Q: What does PET-OMat-S+D3(BJ) (machine-learned potential) give for ordered In$_{0.875}$Ga$_{0.125}$Sb$_{0.625}$As$_{0.375}$ in P3m1?
A: The bulk modulus is 44 GPa.